DFT results

With r2SCAN+U ΔSCF, scaled to measurement, we obtain for lime (CaO) an estimated energy of Ce³⁺'s lowest 4f-5d absorption of 2.44 eV.
Calculations on TlMg7Zn6Te7Se7 [R3] with DFT (r2SCAN) yield a net moment of 0.00 μB/atom.
Calculations on a (101)-oriented Zr₂VAl₃ surface [No. 63] with DFT (r2SCAN) yield a surface energy of 1.90 J/m2.
Calculations on PdSnTe [No. 61] with DFT (r2SCAN) yield a volume of 24.0 Å³/atom.
With DFT (r2SCAN), we obtain for a (102)-oriented TiMo₂Au surface [No. 131] a work function of 4.37 eV.
With DFT (r2SCAN), we obtain for NbP [P63/mmc] a volume of 16.0 Å³/atom.
Calculations on In(TeO4)(OH) [P-1] with DFT (r2SCAN) yield a shear modulus of 16 GPa and a Young's modulus of 41 GPa.
Calculations on praseodymium oxytelluride [No. 139] with DFT (r2SCAN) yield a bulk modulus of 76 GPa.